First-principles data

Calculations on Cu4(O2CCF3)4 in the solid state (molecular crystal, space group P21/c, 4 formula units per primitive cell, an ordered model of a disordered crystal) with rev-vdW-DF2 yield a mean Cu-O bond length of 1.882 Å, a mean bridged Cu-Cu distance of 2.672 Å, a shortest intermolecular F-C contact of 2.68 Å, a shortest intermolecular F-O contact of 2.77 Å, a shortest intermolecular O-O contact of 2.93 Å and a shortest intermolecular Cu-Cu contact of 3.30 Å.